According to r2SCAN+rVV10, RuO4 adsorbed on a-HfO₂ with an OH site density of 6.7 sites/nm² (1.19 nm² cell) (remark: a structure isn't fully relaxed; one patch of a glass that a learned potential made) has a shortest distance from the molecule's O to the surface's Hf of 2.46 Å and a net Bader charge of the adsorbed molecule of -0.26 e. According to ωB97M-V//ωB97X-D3(BJ), gaseous NbO(NH2) (name: amidooxoniobium) (remark: not checked against measurements; spin-contaminated) has a vertical electron affinity of 0.87 eV.